crystal	system	method	remark	result
amorphous In-Zn-O with In:Zn = 2:1	In atom (bonded to 6 O; 3.71 Å from the defect) at an O vacancy holding one H (charge +1; as H on metal; the missing O was bonded to 3 In; nearest metals In at 2.0 Å, In at 2.3 Å, In at 2.4 Å, In at 3.1 Å and In at 3.2 Å)	LAK on r²SCAN geometries	such values missed their lab check, which had only other elements; a learned potential made the glass; the structure isn't a minimum in HSE06	C_Q (e²qQ/h) of ¹¹⁵In 167 MHz
amorphous In-Ga-O with In:Ga = 1:5	In atom (bonded to 6 O; 4.00 Å from the defect) at an O vacancy holding one H (charge +1; as H on metal; the missing O was bonded to 1 In and 2 Ga; nearest metals Ga at 2.0 Å, In at 2.1 Å, Ga at 3.0 Å, Ga at 3.1 Å and Ga at 3.6 Å)	HSE06 on r²SCAN geometries	such values missed their lab check, which had only other elements; a learned potential made the glass	C_Q (e²qQ/h) of ¹¹⁵In 198 MHz
amorphous In-Zn oxide (In:Zn = 1:2)	In atom (bonded to 5 O at 2.07 to 2.20 Å), defect-free, quenched sample 5	HSE06 on r²SCAN geometries	such values missed their lab check, which had only other elements; a learned potential made the glass; the sign means little, as η is near 1	C_Q (e²qQ/h) of ¹¹⁵In -190 MHz
amorphous In-Ga oxide (In:Ga = 1:2)	In atom (with a share of the trapped electrons; neighbours O at 2.14, 2.18, 2.25 and 2.31 Å; nearest metal Ga at 2.71 Å; 1.82 Å from the defect) at an O vacancy (charge 0; the missing O was bonded to 1 In and 2 Ga; nearest metals Ga at 1.7 Å, In at 1.8 Å, Ga at 2.4 Å, Ga at 3.4 Å and Ga at 3.4 Å)	HSE06 on r²SCAN geometries	such values missed their lab check, which had only other elements; a learned potential made the glass; it may ionize in a larger cell	C_Q (e²qQ/h) of ¹¹⁵In -261 MHz; asymmetry parameter of the nuclear quadrupole interaction 0.70
am-InGaZnO4	In atom (bonded to 6 O and 1 H; to 6 O without the defect; 2.08 Å from the defect) at an O vacancy with one H 4.2 Å away (charge -1; as H on metal; the missing O was bonded to 2 In, 1 Ga and 1 Zn; the metals nearest to the vacant site are In at 1.6 Å, In at 2.0 Å, Zn at 2.2 Å, Ga at 3.3 Å and Ga at 3.4 Å)	LAK on r²SCAN geometries	such values missed their lab check, which had only other elements; a learned potential made the glass; metals trap two of the electrons, and in HSE06 such forms are almost never as stable as charge +1	C_Q (e²qQ/h) of ¹¹⁵In -144 MHz
amorphous multicomponent oxide with In, Ga and Zn cations in a mole ratio of 2:1:2	In atom (bonded to 5 O at 2.08 to 2.27 Å), defect-free, quenched sample 7	r²SCAN	such values missed their lab check, which had only other elements; a learned potential made the glass	C_Q (e²qQ/h) of ¹¹⁵In 127 MHz; asymmetry parameter of the nuclear quadrupole interaction 0.88
am-In2O3	In atom (bonded to 6 O at 2.04 to 2.53 Å), defect-free, quenched sample 6	r²SCAN	such values missed their lab check, which had only other elements; a learned potential made the glass; the sign means little, as η is near 1	C_Q (e²qQ/h) of ¹¹⁵In 209 MHz; asymmetry parameter of the nuclear quadrupole interaction 0.93
amorphous multicomponent oxide with In, Ga and Zn cations in a mole ratio of 4:1:1	In atom (bonded to 5 O; 3.93 Å from the defect) at interstitial H (charge -1; as a hydroxyl; nearest metals In at 2.5 Å, In at 2.5 Å, Zn at 2.5 Å, In at 2.8 Å and In at 3.0 Å)	LAK on r²SCAN geometries	such values missed their lab check, which had only other elements; a learned potential made the glass; metals trap two of the electrons, and in HSE06 such forms are almost never as stable as charge +1; includes a lasting rearrangement of the glass	C_Q (e²qQ/h) of ¹¹⁵In -223 MHz
amorphous In-Ga-O with In:Ga = 3:1	In atom (bonded to 6 O; 3.40 Å from the defect) at interstitial H (charge +1; as a hydroxyl; nearest metals Ga at 2.4 Å, In at 2.6 Å, In at 2.7 Å, In at 3.4 Å and In at 3.6 Å)	r²SCAN	such values missed their lab check, which had only other elements; a learned potential made the glass	C_Q (e²qQ/h) of ¹¹⁵In -188 MHz; asymmetry parameter of the nuclear quadrupole interaction 0.30
amorphous multicomponent oxide with In, Ga and Zn cations in a mole ratio of 2:1:3	In atom (bonded to 5 O at 2.09 to 2.32 Å), defect-free, quenched sample 3	r²SCAN	such values missed their lab check, which had only other elements; a learned potential made the glass	C_Q (e²qQ/h) of ¹¹⁵In -169 MHz; asymmetry parameter of the nuclear quadrupole interaction 0.13
amorphous In-Zn oxide (In:Zn = 5:1)	In atom (neighbours O at 2.17, 2.17, 2.17, 2.18, 2.20 and 2.23 Å; nearest metal In at 3.06 Å; 3.67 Å from the defect) at an O vacancy (charge +2; the missing O was bonded to 3 In; nearest metals In at 2.3 Å, In at 2.5 Å, In at 3.0 Å, In at 3.6 Å and In at 3.7 Å)	HSE06 on r²SCAN geometries	such values missed their lab check, which had only other elements; a learned potential made the glass; includes a lasting rearrangement of the glass	C_Q (e²qQ/h) of ¹¹⁵In 150 MHz; asymmetry parameter of the nuclear quadrupole interaction 0.68
amorphous multicomponent oxide with In, Ga and Zn cations in a mole ratio of 10:1:1	In atom (bonded to 6 O at 2.16 to 2.28 Å), defect-free, quenched sample 7	HSE06 on r²SCAN geometries	such values missed their lab check, which had only other elements; a learned potential made the glass	C_Q (e²qQ/h) of ¹¹⁵In -138 MHz
amorphous In-Ga-O with In:Ga = 2:1	In atom (with a share of the trapped electrons; neighbours O at 2.17, 2.23, 2.23 and 2.28 Å; nearest metal In at 3.07 Å; 5.59 Å from the defect) at interstitial H (charge -1; as a hydroxyl; nearest metals In at 2.6 Å, In at 2.6 Å, Ga at 2.8 Å, Ga at 2.9 Å and In at 2.9 Å)	LAK on r²SCAN geometries	such values missed their lab check, which had only other elements; a learned potential made the glass; it may ionize in a larger cell; metals trap two of the electrons, and in HSE06 such forms are almost never as stable as charge +1; includes a lasting rearrangement of the glass	C_Q (e²qQ/h) of ¹¹⁵In 70 MHz; asymmetry parameter of the nuclear quadrupole interaction 0.53
amorphous In-Ga-Zn oxide (In:Ga:Zn = 3:1:1)	In atom (bonded to 6 O at 2.15 to 2.27 Å), defect-free, quenched sample 5	HSE06 on r²SCAN geometries	such values missed their lab check, which had only other elements; a learned potential made the glass	C_Q (e²qQ/h) of ¹¹⁵In 214 MHz
amorphous In-Zn-O with In:Zn = 1:3	In atom (bonded to 6 O; 3.64 Å from the defect) at an O vacancy with one H 3.4 Å away (charge -1; as H on metal; the missing O was bonded to 3 In and 1 Zn; the metals nearest to the vacant site are In at 1.7 Å, Zn at 2.0 Å, Zn at 2.2 Å, Zn at 2.7 Å and Zn at 3.0 Å)	r²SCAN	such values missed their lab check, which had only other elements; a learned potential made the glass; it may ionize in a larger cell; metals trap two of the electrons, and in HSE06 such forms are almost never as stable as charge +1	C_Q (e²qQ/h) of ¹¹⁵In 306 MHz; asymmetry parameter of the nuclear quadrupole interaction 0.36
amorphous multicomponent oxide with In, Ga and Zn cations in a mole ratio of 3:2:1	In atom (bonded to 6 O at 2.10 to 2.26 Å), defect-free, quenched sample 7	r²SCAN	such values missed their lab check, which had only other elements; a learned potential made the glass	C_Q (e²qQ/h) of ¹¹⁵In 166 MHz; asymmetry parameter of the nuclear quadrupole interaction 0.52